Simulation summary

Q: What does hybrid DFT (HSE06) give for the (010) facet of C4H14MnN8O6 (P-1) (top layer O (out of HO), then H (out of HO) and H, from the bulk band edges)?
A: The ionization energy is 6.79 eV.

Task: estimate the hybrid DFT (HSE06) result for a H(i) center in cesium hexafluoroantimonate (R-3) (remark: further charges may be stable).
Answer: (0/+) CTL above the VBM 5.60 eV, (0/+) CTL below the CBM 2.25 eV, (-/0) CTL above the VBM 5.89 eV and (-/0) CTL below the CBM 1.97 eV

Task: estimate the r2SCAN+rVV10 result for the (010) surface of MgHg2Te3 (Cc) (ending in MgHgTe2 over Hg2Te2).
Answer: outward shift δz of outer Te atoms with respect to mid-slab 0.25 Å, outward shift δz of outer Mg atoms with respect to mid-slab -0.59 Å and outward shift δz of outer Hg atoms with respect to mid-slab -0.60 Å

Task: estimate the r2SCAN+rVV10 result for a V(S)⁰ center in beta-gallium(II) sulfide (P63/mmc) (S-rich).
Answer: defect formation energy without geometry optimisation 3.54 eV and change in total magnetization 0.0 μB

Task: estimate the r2SCAN with HSE06 band edges result for an Al(Ti) center in CaO6TeTi (P312).
Answer: (-/0) CTL above the VBM 1.54 eV and (-/0) CTL below the CBM 2.75 eV

Q: What does r2SCAN+rVV10 give for the (101) facet of chalcopyrite-ordered As2GaIn (top layer a half layer of As, then Ga)?
A: The specific surface energy is 1.05 J/m2.

Q: What does hybrid DFT (HSE06) give for the (112) facet of silver phosphate (I-42m) (top layer O, then Ag3P, from the bulk band edges)?
A: The conduction band minimum below the vacuum level is 5.63 eV.

Q: What does DFT (r2SCAN) give for a dilute B(Se) center in orthorhombic copper germanium selenide (Imm2) (remark: with a chemical potential of -0.48 eV for the replaced atom)?
A: The solution energy referenced to the solute's elemental chemical potential is 1.90 eV.

Task: estimate the DFT (r2SCAN) result for a dilute Sb solute in hexagonal Mn3Ge (P63/mmc) (remark: it replaces Ge).
Answer: dissolution enthalpy under solute-saturated conditions 0.62 eV and ΔV 11.7 Å³ per solute atom

Q: What does hybrid DFT (HSE06) give for the (110) facet of holmium niobate (C2/c) (top layer HoO, then O, from the bulk band edges) (remark: 4f levels left out)?
A: The conduction band minimum below the vacuum level is 1.19 eV.

Task: estimate the r2SCAN+U result for the (110) surface of NiV2O6 (P-1) (ending in O over half a plane of O, O, V and V2O2, from the bulk band edges).
Answer: conduction band minimum below the vacuum level 6.25 eV

Q: What does r2SCAN with HSE06 band edges give for a F(S) center in CdLi2S4Sn (Pmn21) (site 2a at 0 0.34 0.11) (remark: further charges may be stable)?
A: The (-/+) CTL above the VBM is 1.97 eV and the (-/+) CTL below the CBM is 1.10 eV.

Q: What does hybrid DFT (HSE06) give for the (100) surface of K2SrP4O12 (I-4) (ending in O over half a plane of O, P, 3 O, P and O, from the bulk band edges)?
A: The ionization energy is 10.40 eV.

Task: estimate the DFT (r2SCAN) result for the (Ru_Y + Y_Ru) defect complex in perovskite O3RuY (charge: 0).
Answer: energy cost of swapping two nearby atoms 2.85 eV

Task: estimate the r2SCAN+rVV10 result for a disordered solid solution of Mo0.125In0.875P (F-43m).
Answer: volume per atom 24.9 Å³/atom

Q: What does DFT (r2SCAN) give for the (111) facet of LaMgNi4 (F-43m) (top layer a half layer of Mg, then 3 Ni)?
A: The work function φ is 3.72 eV.